First-principles data

crystal; symmetry; theory; result
cubic Cs₂PbI₆; Fm3̄m, No. 225; r²SCAN+rVV10; volume 44.3 Å³/atom
cubic Pb₂MgTeO₆; Fm3̄m, No. 225; DD-r²SCANH with spin-orbit coupling; excess of the least direct gap over the band gap by DD-r2SCANH 0.00 eV